First-principles data

We ran r2SCAN+rVV10 on the reaction AsH2C(CH3)3(g) → AsHC(CH3)3* + H* (dissociative adsorption; AsHC(CH3)3 goes to the Ga atom and H to the P atom) at the two atoms of one dimer (bare Ga and bare P) on clean GaP(001)-2×4 with mixed dimers (2.36 nm² cell) and found that its new As-Ga bond length in the product is 2.45 Å and its new H-P bond length in the product is 1.41 Å.